First-principles data

According to OFR2, BaLaScHfO$_6$ (R3) has a formation energy of -3.47 eV/atom.
At the MACE-MPA-0 (machine-learned potential) level, NaAgO (Cmme) shows a formation energy of -0.86 eV/atom.
At the PET-MAD-S 1.6 (machine-learned potential) level, Mo$_2$CSi (Imm2) shows a formation energy of 0.05 eV/atom.
According to OFR2, BaAg2SnO4 (I222) has a formation energy of -1.36 eV/atom.
At the r2SCAN+D3(BJ) level, TaPO$_5$ (P4/nmm) shows a formation energy of -2.81 eV/atom.
According to PET-OMAD-S (machine-learned potential), WRh$_5$ (P$\bar{6}$2m) has a formation energy of -0.17 eV/atom.
At the HSE06 level, MgRh$_2$In (P4/mmm) shows a formation energy of -0.74 eV/atom.
According to SevenNet-0 (machine-learned potential), Ag$_3$Al$_2$GaSe$_6$ (C2) has a formation energy of -0.55 eV/atom.